Computed values

Task: estimate the PBEsol result for a neutral C interstitial defect in Ta5Ti2 [I4/mmm] (Ta-rich environment, 35 atoms per supercell) (remark: doubtful: the cell's symmetry or starting geometry may have kept it from a lower structure).
Answer: formation energy -0.28 eV

Task: estimate the rMS-RPBEl result for a neutral N vacancy defect (next to 1 Al, 3 In and 2 Sc) in AlInScN3 [P2/m] (48-atom supercell, elemental reference states) (remark: doubtful: it includes the strain energy of another functional's geometry).
Answer: formation energy 2.13 eV